We ran DFT-PBEsol on AlIn5P3As3 (space group #156) (+1.8% shear strain between [11-20] and [1-100]) and found that its total energy per atom referenced to zero strain is 0.913 meV atom⁻¹ and its shear stress τ is 0.623 GPa.
We ran MACE-MPA-0 (machine-learned potential) on VNbTaN3 (space group #6) (+2.4% biaxial strain in the (100) plane) and found that its total energy per atom referenced to zero strain is 21.79 meV atom⁻¹ and its average in-plane stress (tensile positive) is 13.85 GPa.
When V2HfTa2C5 (space group Immm) (+1.6% biaxial strain in the (010) plane) is calculated with DFT-PBEsol, the total energy per atom referenced to zero strain is 11.23 meV atom⁻¹ and the average in-plane stress (tensile positive) is 10.99 GPa.
We ran DFT-PBEsol on Ca2H3PO6 (space group #189) (+3.6% uniaxial strain along [0001]) and found that its total energy per atom referenced to zero strain is 3.629 meV atom⁻¹ and its applied uniaxial stress (σ > 0 for tension) is 3.457 GPa.
When CuAuHf2Si4 (space group #115) (-0.8% biaxial strain in the (110) plane) is calculated with PET-MAD-S 1.6 (machine-learned potential), the total energy per atom referenced to zero strain is 1.728 meV atom⁻¹ and the average in-plane stress (tensile positive) is -2.156 GPa.
We ran GFN1-xTB (tight binding) on AlGa2PAs2 (space group #6) (-2% biaxial strain in the (001) plane) and found that its total energy per atom referenced to zero strain is 7.576 meV atom⁻¹ and its average in-plane stress (tensile positive) is -2.834 GPa.
When Zn3S2Se (space group Imm2) (-3% biaxial strain in the (010) plane) is calculated with revPBE, the total energy per atom referenced to zero strain is 13.94 meV atom⁻¹ and the average in-plane stress (tensile positive) is -3.501 GPa.
When ordered W0.5Mo0.5O3 (space group #85) (+1% biaxial strain in the (001) plane) is calculated with SevenNet-l3i5 (machine-learned potential) (remark: doubtful), the total energy per atom referenced to zero strain is 0.898 meV atom⁻¹ and the average in-plane stress (tensile positive) is 1.184 GPa.
When BiSbSe2Te (space group #160) (+1.2% biaxial strain in the (0001) plane) is calculated with PET-OMAD-S+D3(BJ) (machine-learned potential), the total energy per atom referenced to zero strain is 1.393 meV atom⁻¹ and the average in-plane stress (tensile positive) is 0.675 GPa.
We ran DFT-PBEsol on ordered InGa0.5Al0.5O3 (space group #8) (-3% biaxial strain in the (001) plane, other dimensions held) and found that its total energy per atom referenced to zero strain is 19.58 meV atom⁻¹ and its average in-plane stress (tensile positive) is -8.874 GPa.
When Al5GaAs6 (space group #25) (+1.5% biaxial strain in the (001) plane) is calculated with GFN1-xTB (tight binding), the total energy per atom referenced to zero strain is 2.285 meV atom⁻¹ and the average in-plane stress (tensile positive) is 1.089 GPa.
We ran MACE-MPA-0 (machine-learned potential) on Al2Ga4P5Sb (space group #8) (-0.8% biaxial strain in the (010) plane) and found that its total energy per atom referenced to zero strain is 1.369 meV atom⁻¹ and its average in-plane stress (tensile positive) is -1.239 GPa.